Compound, Case, Method, Remark, Result
pristine molybdenum (110) substrate, "N atom (in C10H24N3W; bonded to C and W, and to 2 Mo of the surface) of reacted W(NtBu)2(NMe2)2 (split into C10H24N3W (on Mo) and C2H6N (on Mo)), at a coverage of 0.65/nm²", PBEsol ΔSCF on r2SCAN+rVV10 geometries, "its lab check passed, but had no case like this; other products may be lower", "core-level N 1s binding energy (from the Fermi level, calibrated to one measured line) 397.90 eV"
fluorinated monoclinic HfO₂(1̄11) surface (18.3 F/nm²), "N atom (bonded to 2 N, and to Hf of the surface) of intact adsorbed benzotriazole, at a coverage of 0.76/nm²", PBEsol ΔSCF on r2SCAN+rVV10 geometries, "its lab check passed, but had no case like this; the surface is metastable, as it has a lower form; a bond of the surface opens", "core-level N 1s binding energy (from the vacuum level of the adsorbate-free surface, calibrated to one measured line) 407.98 eV"
bare β-Si₃N₄ (0001) surface, "surface N atom (bonded to 2 Si, and to C and Co of the adsorbate; 0.3 Å below the adsorbate-free surface's top heavy atom) beside intact adsorbed dicobalt hexacarbonyl tert-butylacetylene, at a coverage of 0.67/nm²", PBEsol ΔSCF on r2SCAN+rVV10 geometries, "its lab check passed, but had no case like this; the surface is metastable, as it has a lower form; partly dissociated, with a bond stretched by over 18%; at best metastable, as a reacted form is lower; a bond of the surface opens", "core-level N 1s binding energy (from the vacuum level of the adsorbate-free surface, calibrated to one measured line) 404.23 eV; core-level N 1s binding-energy shift (relative to the substrate's own line) 1.42 eV"
OH-terminated anatase TiO₂(001) (4.7 terminal OH nm⁻²), "N atom (in C2H8NOTi; bonded to H, 2 C and Ti; donating an H bond to O) of the adsorbed product of the step (O)2Ti(NMe2)2* + H2O → (O)2Ti(NMe2)(OH)* + HNMe2 (earlier: Ti(NMe2)4 binds at O-H and loses NMe2 as HNMe2, then the grafted group loses NMe2 as HNMe2 to another O-H), at a coverage of 0.78/nm²", HSE06 ΔSCF on r2SCAN+rVV10 geometries, "its lab check passed, but had no case like this; the real surface's full reconstruction is left out; one NMe2 had taken a further hydrogen beforehand, which the equation doesn't show; the product may have lower forms", "core-level N 1s binding energy (from the vacuum level of the adsorbate-free surface, calibrated to one measured line) 406.22 eV"
(101) surface of α-cristobalite SiO₂ bearing 2.4 trimethylsiloxy and 2.4 OH groups per square nanometer, "N atom (in a molecule with no bond to the surface; bonded to 2 C and Sn; accepting an H bond from O) of intact adsorbed Sn(NMe2)4, at a coverage of 0.61/nm²", PBEsol ΔSCF on r2SCAN+rVV10 geometries, "its lab check passed, but had no case like this; one of several forms of this termination; at best metastable, as a reacted form is lower", "core-level N 1s binding energy (from the vacuum level of the adsorbate-free surface, calibrated to one measured line) 403.44 eV"
hydroxylated m-ZrO₂(1̄11) slab with 4.5 bridge-bonded OH per nm² of surface, "N atom (bonded to 2 C and Zr) of intact adsorbed ZrCp(NMe2)3, at a coverage of 0.75/nm²", PBEsol ΔSCF on r2SCAN+rVV10 geometries, "its lab check passed, but had no case like this; partly dissociated, with a bond stretched by over 18%; a bond of the surface opens", "core-level N 1s binding energy (from the vacuum level of the adsorbate-free surface, calibrated to one measured line) 402.12 eV"
"Si(100)-(2×1), with one NH2 and one H on each dimer, and every NH2 on the same side of the row", "surface N atom (bonded to 2 H and Si, and to Si of the adsorbate; donating an H bond to N; 0.1 Å below the adsorbate-free surface's top heavy atom) beside intact adsorbed Si2Cl6, coverage 0.85 per nm²", r2SCAN ΔSCF on r2SCAN+rVV10 geometries, "its lab check passed, but had no case like this", "core-level N 1s binding energy (from the vacuum level of the adsorbate-free surface, calibrated to one measured line) 403.79 eV"
bare (101̄0) face of AlN, "surface N atom (bonded to 3 Al, and to Al of the adsorbate; level with the adsorbate-free surface's top heavy atom) beside reacted AlMe2(OiPr) (split into C4H10AlO (on Al and N) and CH3 (on Al)), at a coverage of 0.59/nm²", HSE06 ΔSCF on r2SCAN+rVV10 geometries, "its lab check passed, but had no case like this; other products may be lower", "core-level N 1s binding energy (from the vacuum level of the adsorbate-free surface, calibrated to one measured line) 401.08 eV; core-level N 1s binding-energy shift (relative to the substrate's own line) -0.04 eV"
"clean, distorted cubic TaN(100) surface", "surface N atom (bonded to 4 Ta, and to Si of the adsorbate; 0.3 Å above the adsorbate-free surface's top heavy atom) beside reacted SiH3Cl (split into SiH2 (on N and Ta), H (on Ta) and Cl (on Ta)), at a coverage of 0.65/nm²", r2SCAN ΔSCF on r2SCAN+rVV10 geometries, "its lab check passed, but had no case like this; the thin slab distorts; the surface is metastable, as it has a lower form; the slab is probably too thin, so it may be 0.4 eV off; other products may be lower", "core-level N 1s binding energy (from the Fermi level, calibrated to one measured line) 397.82 eV; core-level N 1s binding-energy shift (relative to the substrate's own line) -0.61 eV; initial-state part of the N 1s shift (relative to the substrate's own line) -0.85 eV; final-state (screening) part of the N 1s shift (relative to the substrate's own line) 0.24 eV"
bare (101̄0) face of GaN, "surface N atom (bonded to 3 Ga, and to O of the adsorbate; 0.1 Å below the adsorbate-free surface's top heavy atom) beside reacted RuO4 (split into O3Ru (on Ga and N) and O (on Ga)), at a coverage of 1.01/nm²", r2SCAN ΔSCF on r2SCAN+rVV10 geometries, "its lab check passed, but had no case like this; other products may be lower; less sure, as electrons probably drifted into a level that the hole pulls down", "core-level N 1s binding energy (from the vacuum level of the adsorbate-free surface, calibrated to one measured line) 403.58 eV; core-level N 1s binding-energy shift (relative to the substrate's own line) 1.80 eV; final-state (screening) part of the N 1s shift (relative to the substrate's own line) 0.06 eV"
Si₀.₅Ge₀.₅(100)-(2×1) with the dangling bond of every dimer atom saturated by one H, "N atom (bonded to H, and to Si of the surface) of intact adsorbed NH, at a coverage of 0.82/nm²", HSE06 ΔSCF on r2SCAN+rVV10 geometries, "one random arrangement of the alloy; at best metastable, as a reacted form is lower; a bond of the surface opens", "core-level N 1s binding energy (from the vacuum level of the adsorbate-free surface, calibrated to one measured line) 400.52 eV"
adsorbate-free Ge(100) with buckled Ge-Ge dimers in a p(2×2) arrangement, "N atom (bonded to 2 C and Si, and to Ge of the surface; one of 2 alike) of intact adsorbed SiH(NMe2)3, at a coverage of 0.78/nm²", PBEsol ΔSCF on r2SCAN+rVV10 geometries, "its lab check passed, but had no case like this", "core-level N 1s binding energy (from the vacuum level of the adsorbate-free surface, calibrated to one measured line) 405.10 eV"
pristine copper (111) substrate, "N atom (bonded to 2 C and Hf; N-C 1.45 Å, N-Hf 2.04 Å) of intact adsorbed Hf(NEtMe)4, at a coverage of 0.67/nm²", RPBE ΔSCF on r2SCAN+rVV10 geometries, "its lab check passed, but had no case like this", "core-level N 1s binding energy (from the Fermi level, calibrated to one measured line) 397.89 eV"
bare (100) face of TiN, "surface N atom (bonded to 5 Ti, and to Zr of the adsorbate; 0.1 Å above the adsorbate-free surface's top heavy atom) beside the adsorbed product of the step Zr(NEtMe)4 → Zr(NEtMe)3* + NEtMe*, at a coverage of 0.86/nm²", r2SCAN ΔSCF on r2SCAN+rVV10 geometries, "its lab check passed, but had no case like this; the product may have lower forms", "core-level N 1s binding energy (from the Fermi level, calibrated to one measured line) 397.47 eV; core-level N 1s binding-energy shift (relative to the substrate's own line) 0.25 eV; initial-state part of the N 1s shift (relative to the substrate's own line) 0.24 eV; final-state (screening) part of the N 1s shift (relative to the substrate's own line) 0.01 eV"